Simulation summary

Au2SnBi (Pmmn, no. 59) by GGA-PBEsol => ΔE relative to Cm -2.90 meV per atom